Computed values

Q: What does PET-OMat-S (machine-learned potential) give for ErIrSi₃ in I4mm?
A: The bulk modulus B0 is 130 GPa.